{"compound": "Bi2Te2S", "space_group": "R3m", "method": "r²SCAN+rVV10", "shear modulus [GPa]": 18.8, "Young's modulus [GPa]": 47.5, "Poisson ratio": 0.27, "density [g/cm³]": 7.39, "hydrostatic bulk modulus [GPa]": 31.4, "universal anisotropy index": 1.5, "lab value": "Bi2Te2S (tetradymite, R-3m): density 7.3 g/cm³ (natural mineral)"}
{"compound": "LaYAu", "space_group": "Amm2, orthorhombic", "method": "r2SCAN", "shear modulus [GPa]": 18.5, "Young's modulus [GPa]": 50.0, "Poisson ratio": 0.35, "density [g/cm³]": 8.11, "hydrostatic bulk modulus [GPa]": 55.4, "universal anisotropy index": 0.61}
{"compound": "C24H28B2N16O2Sr", "space_group": "P-1, triclinic", "method": "r²SCAN+rVV10", "shear modulus [GPa]": 5.4, "Young's modulus [GPa]": 14.2, "Poisson ratio": 0.32, "density [g/cm³]": 1.49, "hydrostatic bulk modulus [GPa]": 11.7, "universal anisotropy index": 3.3}
{"compound": "HfTi2AlC", "space_group": "P4/mmm, tetragonal", "method": "r2SCAN", "shear modulus [GPa]": 94.6, "Young's modulus [GPa]": 237, "Poisson ratio": 0.25, "density [g/cm³]": 6.70, "hydrostatic bulk modulus [GPa]": 159, "universal anisotropy index": 0.22}
{"compound": "La5Pd2O12", "space_group": "C2/m, monoclinic", "method": "r2SCAN", "shear modulus [GPa]": 51.9, "Young's modulus [GPa]": 138, "Poisson ratio": 0.33, "density [g/cm³]": 6.27, "hydrostatic bulk modulus [GPa]": 134, "universal anisotropy index": 0.20}
{"compound": "Ca6CoN5", "space_group": "P6_3/mcm, hexagonal", "method": "r2SCAN", "shear modulus [GPa]": 39.6, "Young's modulus [GPa]": 102, "Poisson ratio": 0.29, "density [g/cm³]": 3.02, "hydrostatic bulk modulus [GPa]": 82.8, "universal anisotropy index": 0.88}
{"compound": "CuNbO3", "space_group": "P2_1/c, monoclinic", "method": "r2SCAN", "shear modulus [GPa]": 52.5, "Young's modulus [GPa]": 144, "Poisson ratio": 0.37, "density [g/cm³]": 6.14, "hydrostatic bulk modulus [GPa]": 181, "universal anisotropy index": 0.72}
{"compound": "Ta4Nb5Ru", "space_group": "P4/mmm, tetragonal", "method": "r2SCAN", "shear modulus [GPa]": 55.9, "Young's modulus [GPa]": 153, "Poisson ratio": 0.37, "density [g/cm³]": 12.2, "hydrostatic bulk modulus [GPa]": 201, "universal anisotropy index": 0.05}
{"compound": "Ca2Mg3Zn", "space_group": "R-3m, rhombohedral", "method": "r2SCAN", "shear modulus [GPa]": 23.0, "Young's modulus [GPa]": 56.5, "Poisson ratio": 0.23, "density [g/cm³]": 2.33, "hydrostatic bulk modulus [GPa]": 34.5, "universal anisotropy index": 0.59}
{"compound": "C16H12K2O6", "space_group": "P2_1/c, monoclinic", "method": "r²SCAN+rVV10", "shear modulus [GPa]": 9.7, "Young's modulus [GPa]": 25.5, "Poisson ratio": 0.32, "density [g/cm³]": 1.67, "hydrostatic bulk modulus [GPa]": 17.6, "universal anisotropy index": 4.6}
{"compound": "ZnInF6", "space_group": "R-3", "method": "r2SCAN", "shear modulus [GPa]": 24.1, "Young's modulus [GPa]": 55.8, "Poisson ratio": 0.16, "density [g/cm³]": 4.67, "hydrostatic bulk modulus [GPa]": 22.5, "universal anisotropy index": 4.5}
{"compound": "VCo6Ga5", "space_group": "Cmmm, orthorhombic", "method": "r2SCAN", "shear modulus [GPa]": 92.8, "Young's modulus [GPa]": 238, "Poisson ratio": 0.28, "density [g/cm³]": 8.89, "hydrostatic bulk modulus [GPa]": 185, "universal anisotropy index": 0.42}
{"compound": "Y2GaSn", "space_group": "Amm2, orthorhombic", "method": "r2SCAN", "shear modulus [GPa]": 48.8, "Young's modulus [GPa]": 119, "Poisson ratio": 0.22, "density [g/cm³]": 5.91, "hydrostatic bulk modulus [GPa]": 72.2, "universal anisotropy index": 0.44}
{"compound": "K2BaTa2O7", "space_group": "I4/mmm, tetragonal", "method": "r2SCAN", "shear modulus [GPa]": 59.7, "Young's modulus [GPa]": 152, "Poisson ratio": 0.27, "density [g/cm³]": 6.48, "hydrostatic bulk modulus [GPa]": 103, "universal anisotropy index": 1.9}
{"compound": "V4MoCr5", "space_group": "P4/mmm", "method": "r2SCAN", "shear modulus [GPa]": 68.2, "Young's modulus [GPa]": 177, "Poisson ratio": 0.30, "density [g/cm³]": 7.19, "hydrostatic bulk modulus [GPa]": 148, "universal anisotropy index": 1.0}
{"compound": "NiPt2S4", "space_group": "Fd-3m, cubic", "method": "r2SCAN", "shear modulus [GPa]": 62.4, "Young's modulus [GPa]": 162, "Poisson ratio": 0.30, "density [g/cm³]": 8.14, "hydrostatic bulk modulus [GPa]": 133, "universal anisotropy index": 0.05}